Computed values

Crystal; Symmetry; Case; Method; Remark; Surface energy per unit area [J m⁻²]
tetragonal NiRuW2(100) surface; #139; 3.8 Å thick film; PBEsol; -; 3.23
TlAuI6; C2/m; (100) surface, 7.2 Å film; r²SCAN+SOC; doubtful: it includes the strain energy of another functional's geometry; 0.17